Task: estimate the r²SCAN+rVV10 result for Zn37Mn2PtTe40 (Pm).
Answer: crystallographic density D_x 5.76 g/cm³, decomposition energy (negative if stable) 29 meV per atom, atomisation energy per atom 2.70 eV per atom and DOS at the Fermi level 0.00 per eV per atom

Q: What does DFT (r2SCAN) give for ScAlO3 (P63/mmc)?
A: The formation energy is -3.50 eV per atom.